Eu3B2O6 (R-3c): theory against experiment

Lattice constant c. Experiment gives 12.542 Å (rhombohedral, single crystal, X-ray diffraction). Calculations give 12.25 Å with DFT (PBEsol).

Lattice constant a. Measurements give 9.069 Å (rhombohedral, single crystal, X-ray diffraction). Calculations give 8.941 Å with DFT (PBEsol).